Computed values

According to r2SCAN, Rh2HfGa (P4/mmm) has an electrons per atom (filled shells, Ga 4p) of 2.3 and a band centre from the Fermi level (filled shells, Ga 4p) of -4.18 eV.
At the r2SCAN level, TlV3O6(SeO3)2 (P63) shows an electrons per atom (filled shells, Se 4p) of 2.0, a band centre from the valence band top (filled shells, Se 4p) of -4.72 eV, an electrons per atom (filled shells, O 2p) of 4.8 and a band centre from the valence band top (filled shells, O 2p) of -2.51 eV.
At the r2SCAN level, Cu3NiTi8 (P4/mmm, tetragonal) shows an electrons per atom (filled shells, Ti 3d) of 3.0, a band centre from the Fermi level (filled shells, Ti 3d) of -1.48 eV, an electrons per atom (filled shells, Ni 3d) of 8.8, a band centre from the Fermi level (filled shells, Ni 3d) of -2.57 eV, an electrons per atom (filled shells, Cu 3d) of 9.7 and a band centre from the Fermi level (filled shells, Cu 3d) of -3.52 eV.
According to r2SCAN, CeSbN (P4/nmm) has an electrons per atom (filled shells, Ce 5d) of 1.8, a band centre from the Fermi level (filled shells, Ce 5d) of -3.36 eV, an electrons per atom (filled shells, Ce 4f) of 1.0, a band centre from the Fermi level (filled shells, Ce 4f) of -1.93 eV, an electrons per atom (filled shells, Sb 5s) of 1.7 and a band centre from the Fermi level (filled shells, Sb 5s) of -9.34 eV.
At the r2SCAN level, Ba3In4Ge2 (C2/m) shows an electrons per atom (filled shells, Ba 5p) of 6.0, a band centre from the Fermi level (filled shells, Ba 5p) of -13.97 eV, an electrons per atom (filled shells, In 5s) of 1.2, a band centre from the Fermi level (filled shells, In 5s) of -5.75 eV, an electrons per atom (filled shells, In 5p) of 2.5 and a band centre from the Fermi level (filled shells, In 5p) of -2.33 eV.
According to r2SCAN, ε-VO5P (Cc, monoclinic) has an electrons per atom (filled shells, V 3d) of 2.9, a band centre from the valence band top (filled shells, V 3d) of -3.72 eV, an electrons per atom (filled shells, P 3p) of 1.0, a band centre from the valence band top (filled shells, P 3p) of -5.22 eV, an electrons per atom (filled shells, O 2p) of 4.8 and a band centre from the valence band top (filled shells, O 2p) of -2.86 eV.
According to r2SCAN, AlRh3Fe2 (Cmmm, orthorhombic) has an electrons per atom (filled shells, Fe 3d) of 6.4, a band centre from the Fermi level (filled shells, Fe 3d) of -4.07 eV, an electrons per atom (filled shells, Rh 4d) of 8.4, a band centre from the Fermi level (filled shells, Rh 4d) of -3.38 eV, an electrons per atom (filled shells, Al 3p) of 2.3 and a band centre from the Fermi level (filled shells, Al 3p) of -4.42 eV.
At the r²SCAN+rVV10 level, C6H9BrINO (P2_1/c, monoclinic) shows an electrons per atom (filled shells, C 2p) of 2.8, a band centre from the valence band top (filled shells, C 2p) of -4.59 eV, an electrons per atom (filled shells, H 1s) of 0.5, a band centre from the valence band top (filled shells, H 1s) of -6.51 eV, an electrons per atom (filled shells, O 2p) of 5.0 and a band centre from the valence band top (filled shells, O 2p) of -4.46 eV.
At the r2SCAN level, Rh3Nb2Mg (P4/mmm, tetragonal) shows an electrons per atom (filled shells, Nb 4d) of 4.1, a band centre from the Fermi level (filled shells, Nb 4d) of -2.69 eV, an electrons per atom (filled shells, Rh 4d) of 8.4 and a band centre from the Fermi level (filled shells, Rh 4d) of -2.88 eV.
At the r²SCAN+U level, IrCuBa2O6 (I4/mmm, tetragonal) shows an electrons per atom (filled shells, O 2p) of 5.1 and a band centre from the valence band top (filled shells, O 2p) of -2.74 eV.
At the r2SCAN level, AlNiNd (P-62m, hexagonal) shows an electrons per atom (filled shells, Nd 5d) of 2.4, a band centre from the Fermi level (filled shells, Nd 5d) of -2.19 eV, an electrons per atom (filled shells, Ni 3d) of 8.9, a band centre from the Fermi level (filled shells, Ni 3d) of -1.86 eV, an electrons per atom (filled shells, Al 3p) of 2.2 and a band centre from the Fermi level (filled shells, Al 3p) of -2.44 eV.
At the r2SCAN level, Sr3Pd2Sn2 (Pbcm) shows an electrons per atom (filled shells, Pd 4d) of 9.5, a band centre from the Fermi level (filled shells, Pd 4d) of -2.97 eV, an electrons per atom (filled shells, Sn 5s) of 1.6, a band centre from the Fermi level (filled shells, Sn 5s) of -7.27 eV, an electrons per atom (filled shells, Sn 5p) of 3.7 and a band centre from the Fermi level (filled shells, Sn 5p) of -1.83 eV.
According to r2SCAN, IrNdSi (P2_13, cubic) has an electrons per atom (filled shells, Nd 5d) of 2.1, a band centre from the Fermi level (filled shells, Nd 5d) of -2.33 eV, an electrons per atom (filled shells, Ir 5d) of 8.2, a band centre from the Fermi level (filled shells, Ir 5d) of -2.88 eV, an electrons per atom (filled shells, Si 3p) of 2.8 and a band centre from the Fermi level (filled shells, Si 3p) of -3.28 eV.
At the r2SCAN level, NiTa4B (P4/mcc, tetragonal) shows an electrons per atom (filled shells, Ta 5d) of 4.0, a band centre from the Fermi level (filled shells, Ta 5d) of -2.35 eV, an electrons per atom (filled shells, Ni 3d) of 8.7, a band centre from the Fermi level (filled shells, Ni 3d) of -2.61 eV, an electrons per atom (filled shells, B 2p) of 2.6 and a band centre from the Fermi level (filled shells, B 2p) of -3.41 eV.
At the r2SCAN level, AlNiBa (P2_13, cubic) shows an electrons per atom (filled shells, Ba 5p) of 5.9, a band centre from the Fermi level (filled shells, Ba 5p) of -13.65 eV, an electrons per atom (filled shells, Ni 3d) of 9.0, a band centre from the Fermi level (filled shells, Ni 3d) of -1.57 eV, an electrons per atom (filled shells, Al 3p) of 2.6 and a band centre from the Fermi level (filled shells, Al 3p) of -1.77 eV.
At the r2SCAN level, monoclinic Ga2O3 shows an electrons per atom (filled shells, Ga 4s) of 0.5, a band centre from the valence band top (filled shells, Ga 4s) of -5.64 eV, an electrons per atom (filled shells, Ga 4p) of 0.7, a band centre from the valence band top (filled shells, Ga 4p) of -3.41 eV, an electrons per atom (filled shells, O 2p) of 4.9 and a band centre from the valence band top (filled shells, O 2p) of -2.41 eV.
At the r²SCAN+rVV10 level, Al2KRbBr8 (R-3, rhombohedral) shows an electrons per atom (filled shells, Rb 4p) of 6.0, a band centre from the valence band top (filled shells, Rb 4p) of -9.04 eV, an electrons per atom (filled shells, K 3p) of 6.0, a band centre from the valence band top (filled shells, K 3p) of -11.79 eV, an electrons per atom (filled shells, Al 3p) of 1.6 and an electrons per atom (filled shells, Br 4p) of 5.5.
According to r2SCAN, RuGaSr2O6 (C2/m, monoclinic) has an electrons per atom (filled shells, Ga 4s) of 0.5, a band centre from the valence band top (filled shells, Ga 4s) of -7.31 eV, an electrons per atom (filled shells, Ga 4p) of 0.7, a band centre from the valence band top (filled shells, Ga 4p) of -4.89 eV, an electrons per atom (filled shells, Ru 4d) of 5.6 and a band centre from the valence band top (filled shells, Ru 4d) of -4.39 eV.
At the r2SCAN level, Au2Rb3I (I4/mmm, tetragonal) shows an electrons per atom (filled shells, Rb 4p) of 6.0, a band centre from the valence band top (filled shells, Rb 4p) of -9.98 eV, an electrons per atom (filled shells, Au 5d) of 10, a band centre from the valence band top (filled shells, Au 5d) of -0.99 eV, an electrons per atom (filled shells, I 5p) of 5.7 and a band centre from the valence band top (filled shells, I 5p) of -1.09 eV.
According to r2SCAN, Sn2Ti4CO (P-3m1, trigonal) has an electrons per atom (filled shells, Ti 3d) of 2.9, a band centre from the Fermi level (filled shells, Ti 3d) of -2.40 eV, an electrons per atom (filled shells, Sn 5s) of 1.4, a band centre from the Fermi level (filled shells, Sn 5s) of -7.88 eV, an electrons per atom (filled shells, Sn 5p) of 2.9 and a band centre from the Fermi level (filled shells, Sn 5p) of -3.59 eV.
According to r2SCAN, La3Cu2In3 (C2/m) has an electrons per atom (filled shells, La 5d) of 2.2, a band centre from the Fermi level (filled shells, La 5d) of -1.83 eV, an electrons per atom (filled shells, La 4f) of 0.1, a band centre from the Fermi level (filled shells, La 4f) of -1.35 eV, an electrons per atom (filled shells, Cu 3d) of 9.7 and a band centre from the Fermi level (filled shells, Cu 3d) of -3.25 eV.
At the r2SCAN level, Ga2TiZr2 (Immm, orthorhombic) shows an electrons per atom (filled shells, Ga 4p) of 2.5 and a band centre from the Fermi level (filled shells, Ga 4p) of -2.26 eV.
According to r2SCAN, Ni9NbSi2 (P4/mmm, tetragonal) has an electrons per atom (filled shells, Nb 4d) of 4.4, a band centre from the Fermi level (filled shells, Nb 4d) of -3.98 eV, an electrons per atom (filled shells, Ni 3d) of 8.9, a band centre from the Fermi level (filled shells, Ni 3d) of -2.50 eV, an electrons per atom (filled shells, Si 3p) of 3.1 and a band centre from the Fermi level (filled shells, Si 3p) of -5.27 eV.
According to r2SCAN, Mo2BiAgO8 (I-4m2, tetragonal) has an electrons per atom (filled shells, Mo 4d) of 3.5, a band centre from the valence band top (filled shells, Mo 4d) of -5.07 eV, an electrons per atom (filled shells, O 2p) of 4.8 and a band centre from the valence band top (filled shells, O 2p) of -3.43 eV.